Calculated properties

Task: estimate the r²SCAN result for Au4Pt3Sr2 (Fmmm).
Answer: reflectance (450 nm) 54 %, reflectance (550 nm) 56 %, reflectance (633 nm) 57 % and reflectance (650 nm) 57 %

Task: estimate the r²SCAN+U+rVV10 result for CrTl3Br6 (P2_1/c).
Answer: volume 31.4 Å³ per atom

Task: estimate the r²SCAN+U result for LiMnCO7S (P2_1).
Answer: electrons per atom (filled shells, Mn 3d) 4.9, band centre from the valence band top (filled shells, Mn 3d) -3.14 eV, electrons per atom (filled shells, C 2p) 1.4, band centre from the valence band top (filled shells, C 2p) -5.91 eV, electrons per atom (filled shells, S 3p) 1.2 and band centre from the valence band top (filled shells, S 3p) -6.83 eV

Task: estimate the r²SCAN result for GaIn2F6 (C2/m).
Answer: field gradient Vzz (In) -14.0 ×10²¹ V/m², field gradient's asymmetry (In) 0.62, quadrupole coupling size (In) 261 MHz, highest NQR line (In) 42.1 MHz, field gradient Vzz (Ga) -1.44 ×10²¹ V/m² and field gradient's asymmetry (Ga) 0.86

Q: What does r²SCAN give for YBO3 (P-1)?
A: The mean Bader charge (Y) is 2.31 e, the mean Bader charge (B) is 2.41 e and the mean Bader charge (O) is -1.57 e.

Task: estimate the HSE06 result for IrAuTe4 (P2/m).
Answer: computed band gap with spin-orbit coupling 0.00 eV

Task: estimate the r²SCAN result for Ca3AuIn3Sn2 (P-62m).
Answer: field gradient Vzz (Ca) -0.72 ×10²¹ V/m², field gradient's asymmetry (Ca) 0.17, quadrupole coupling size (Ca) 0.713 MHz, highest NQR line (Ca) 0.152 MHz, field gradient Vzz (In) -6.70 ×10²¹ V/m² and field gradient's asymmetry (In) 0.05

Task: estimate the r²SCAN shifted to the HSE06 gap result for CsRb3Tl2F6 (C2/m).
Answer: onset of direct absorption at 1 per μm 5.35 eV, computed onset above band gap 0.11 eV, onset of direct absorption at 10 per μm 5.36 eV, direct absorption at 589 nm 0.00 per μm and efficiency of an ideal solar cell 0.5 μm thick by direct absorption 0.0 %

Task: estimate the r²SCAN+rVV10 result for In2YCsBr6 (R3).
Answer: hole mass (in the ab plane) 1.6 m_e and hole mass (along c) 5.2 m_e

Task: estimate the r²SCAN result for NbCaN2 (R-3m).
Answer: formation energy -1.38 eV per atom

Task: estimate the r²SCAN result for Cu3Ni2La2 (C2/m).
Answer: volume 17.6 Å³ per atom

Q: What does r²SCAN give for ZnRuLa2 (P2_1/m)?
A: The electrons per atom (filled shells, La 5d) is 2.3, the band centre from the Fermi level (filled shells, La 5d) is -1.73 eV, the electrons per atom (filled shells, La 4f) is 0.2, the band centre from the Fermi level (filled shells, La 4f) is -1.42 eV, the electrons per atom (filled shells, Ru 4d) is 7.5 and the band centre from the Fermi level (filled shells, Ru 4d) is -1.78 eV.

Q: What does r²SCAN give for Rh6WSb (P4/mmm)?
A: The mean Bader charge (W) is 1.18 e, the mean Bader charge (Rh) is -0.30 e and the mean Bader charge (Sb) is 0.63 e.

Task: estimate the r²SCAN result for AgAlSe2O8 (C2/m).
Answer: bulk over shear modulus 1.79, longitudinal sound speed 4.51 km/s, transverse sound speed 2.55 km/s, mean sound speed 2.84 km/s, Debye temperature 359 K and minimum lattice thermal conductivity 0.97 W/(m K)

Task: estimate the r²SCAN+U+rVV10 result for FeCsCl4 (Pnma).
Answer: mean Bader basin volume (Cs) 38.6 Å³, mean Bader basin volume (Fe) 11.1 Å³ and mean Bader basin volume (Cl) 34.7 Å³

Task: estimate the r²SCAN result for Sc4Ge2O (I4/mmm) (remark: metallic, and in good metals electrons carry most of the heat).
Answer: bulk over shear modulus 1.69, longitudinal sound speed 6.43 km/s, transverse sound speed 3.70 km/s, mean sound speed 4.11 km/s, Debye temperature 466 K and minimum lattice thermal conductivity 1.1 W/(m K)

Q: What does r²SCAN give for InPd2Ba (P6_3/mmc) (remark: metallic, and in good metals electrons carry most of the heat)?
A: The bulk over shear modulus is 2.60, the longitudinal sound speed is 3.26 km/s, the transverse sound speed is 1.64 km/s, the mean sound speed is 1.84 km/s, the Debye temperature is 185 K and the minimum lattice thermal conductivity is 0.41 W/(m K).

Q: What does r²SCAN give for MgRhSn4 (I4/mcm) (remark: metallic, and in good metals electrons carry most of the heat)?
A: The bulk over shear modulus is 2.88, the longitudinal sound speed is 3.70 km/s, the transverse sound speed is 1.80 km/s, the mean sound speed is 2.02 km/s, the Debye temperature is 214 K and the minimum lattice thermal conductivity is 0.51 W/(m K).

Task: estimate the r²SCAN+rVV10 result for K2GeSe3 (P-1).
Answer: formation energy -1.01 eV per atom

Q: What does r²SCAN give for SnTi2 (P6_3/mmc)?
A: The mean interband ε2 from 800 to 2500 nm is 41.

Task: estimate the r²SCAN result for Ca2TiPt4Ga3 (P-4m2).
Answer: electrons per atom (filled shells, Ti 3d) 2.8, band centre from the Fermi level (filled shells, Ti 3d) -2.31 eV, electrons per atom (filled shells, Pt 5d) 9.0, band centre from the Fermi level (filled shells, Pt 5d) -3.86 eV, electrons per atom (filled shells, Ga 4s) 1.4 and band centre from the Fermi level (filled shells, Ga 4s) -6.99 eV

Q: What does r²SCAN give for Tl6Sc5 (Immm)?
A: The mean Bader basin volume (Sc) is 13.5 Å³ and the mean Bader basin volume (Tl) is 33.4 Å³.

Task: estimate the r²SCAN result for Pt4SrSi12 (Im-3).
Answer: formation energy -0.39 eV per atom

Q: What does r²SCAN+U give for CrPdLiO4 (Imma)?
A: The net magnetic moment is 0.00 μB per atom.

Q: What does r²SCAN give for CuBa3 (P4/mmm)?
A: The resistivity times mean free path along worst axis is 44.6 ×10⁻¹⁶ Ω m² and the spin polarisation of current is 15 %.

Task: estimate the r²SCAN+U result for Ti4Mn3LaO12 (Im-3) (remark: metallic, and in good metals electrons carry most of the heat).
Answer: bulk over shear modulus 2.02, longitudinal sound speed 8.13 km/s, transverse sound speed 4.44 km/s, mean sound speed 4.95 km/s, Debye temperature 664 K and minimum lattice thermal conductivity 1.9 W/(m K)

Task: estimate the r²SCAN result for IrMn3 (Cmcm).
Answer: bulk modulus 138 GPa

Task: estimate the r²SCAN result for Zn2Ag2Sr (I4/mmm).
Answer: permittivity at 633 nm (ε1) -18 and permittivity at 633 nm (ε2) 12

Q: What does r²SCAN+rVV10 give for GaY4PTe2 (P2/m)?
A: The absorption of a small sphere in water (400 to 700 nm) is 14 μm²/μm³ and the absorption of a small sphere in water (700 to 1350 nm) is 9.4 μm²/μm³.

Task: estimate the r²SCAN+rVV10 result for TiPu2Na2Se6 (C2/m).
Answer: electrons per atom (filled shells, Pu 6d) 2.1, electrons per atom (filled shells, Pu 5f) 5.3, band centre from the Fermi level (filled shells, Pu 5f) -0.99 eV, electrons per atom (filled shells, Ti 3d) 2.5, band centre from the Fermi level (filled shells, Ti 3d) -3.22 eV and electrons per atom (filled shells, Se 4p) 4.6

Task: estimate the r²SCAN+rVV10 result for RuLiCs2I6 (P-3m1).
Answer: formation energy -1.05 eV per atom

Q: What does r²SCAN give for Mg8PtAg2 (C2/m)?
A: The unscreened plasma energy of free electrons is 6.10 eV, the least unscreened plasma energy over polarisations is 5.35 eV, the lowest plasmon is 10.28 eV, the plasmonic quality −ε1/ε2 at 633 nm is 0.78, the sunlight absorbed by an opaque piece is 21 % and the daylight through a 10 nm film is 23 %.